Simulation summary

MnCo<sub>2</sub>Ga<sub>8</sub> (space group Cmmm, orthorhombic), (110)-oriented surface, 12.8 Å thick by HSE06 hybrid DFT (remark: doubtful: it includes the strain energy of another functional's geometry) => surface formation energy 1.1 J m⁻²
Sr2CdAs2 (space group Cmc21), (100) surface, 6.6 Å film by HSE06 hybrid DFT => theoretical smallest direct gap 0.953 eV
SnSiGe2 (space group Pmc21), Nb substituting for Sn (site 2 of 2), 1 in 8 by HSE06 hybrid DFT => theoretical energy gap between occupied and unoccupied states 0.102 eV, cell spin magnetic moment 1 Bohr magnetons, maximum local spin moment 0.909 Bohr magnetons
Nb<sub>8</sub>CuNi<sub>3</sub>Al<sub>12</sub> (space group R-3m, rhombohedral) by DFT (PBEsol) => theoretical bandgap energy 0.0 eV